At the HSE06 on r2SCAN geometries level, a Ga atom (bonded to 4 O; 2.42 Å from the defect) at interstitial H (charge +1; as a hydroxyl; nearest metals Zn at 2.3 Å, Ga at 2.4 Å, Zn at 2.8 Å, Zn at 2.9 Å and Zn at 3.1 Å) in amorphous InGaZnO4 of low density (5.53 g/cm³) (remark: such values missed their lab check; a learned potential made the glass) shows a quadrupole interaction constant C_Q of the ⁷¹Ga nucleus of 23.7 MHz.